DFT results

compound  case  theory  remark  ¹⁷O QCC (C_Q) [MHz]
InGaZnO₄ (amorphous, low density, 5.24 g/cm³)  O atom (bonded to 2 Ga and 2 Zn; 3.87 Å from the defect) at an O vacancy (charge +2; the missing O was bonded to 1 Ga and 3 Zn; nearest metals Zn at 1.8 Å, Ga at 2.0 Å, Zn at 2.8 Å, Zn at 2.8 Å and In at 3.5 Å)  HSE06 on r²SCAN geometries  such values missed their lab check; a learned potential made the glass; includes a lasting rearrangement of the glass  2.78